First-principles data

Formula; Space group; Case; Functional; Modulus of elasticity in shear [GPa]; Young's modulus (Y) [GPa]
Ga2Te3 (gallium(III) telluride); Cc; -; r2SCAN+rVV10; 20; 49
Sr4H7; Pm; -; r2SCAN meta-GGA; 23; 56
Fe2TiO4; C2/c; -; r2SCAN+U; 49; 134
Ag3SbSe2S2; C2; -; r2SCAN+rVV10; 12; 33
Ca5Y3S8; R-3m; -; r2SCAN+rVV10; 51.5; 126
MgCdO2; R-3m; -; r2SCAN meta-GGA; 77; 198
PtVO4; I4_1md; -; r2SCAN+U+rVV10; 104; 277
Ga(SH)S; Pna2_1; -; r2SCAN meta-GGA; 14; 33
SnAsSe; C2/m; -; r2SCAN+rVV10; 13; 34
LiCo2Ni8; C2/m; -; r2SCAN meta-GGA; 93; 239
Sr3Ni2O5; Immm; -; r2SCAN+U; 76; 189
Ba3Si2As4; C2/c; -; r2SCAN+rVV10; 26; 64
Lu2Co3Ru; R-3m; no spin; r2SCAN meta-GGA; 56.3; 152
Ca3Ni2O7; Cmc2_1; -; r2SCAN meta-GGA; 74; 193
NaCaBr3; R-3; -; r2SCAN meta-GGA; 9; 23
YNi6Zn6; Immm; -; r2SCAN meta-GGA; 57; 150
Ca2PdSi; Amm2; -; r2SCAN meta-GGA; 17; 46
cubic K2Sn2O3; -; -; r2SCAN+rVV10; 21; 50
Mn3Co2; R-3m; -; r2SCAN meta-GGA; 79; 196
Cu2SiS3; Cmc2_1; -; r2SCAN+rVV10; 40; 104
In8BiAs7; F-43m; -; r2SCAN+rVV10; 26; 68
Tl2BaTe2; P-3m1; -; r2SCAN+rVV10; 8; 22
TmMn2O5; Pbam; -; r2SCAN+U; 94; 241
Hg2Zn2TeSe3; C2; -; r2SCAN+rVV10; 20; 53
tetragonal silicon disulfide; I-42d; -; r2SCAN meta-GGA; 22; 53
Ni2HfO4; Fd-3m; -; r2SCAN+U; 59; 159
triclinic nickel metavanadate; -; -; r2SCAN+U; 61; 154
KCu4As2; R-3m; -; r2SCAN meta-GGA; 22.2; 59
Bi2MgSnO6; R3; -; r2SCAN meta-GGA; 44; 114
Y2FeIr3; P6_3/mmc; -; r2SCAN meta-GGA; 67; 179
Tm2Ni3In5; Cmc2_1; -; r2SCAN meta-GGA; 30; 82
Th2NbB6C3; P6/mmm; -; DFT (PBEsol); 177; 420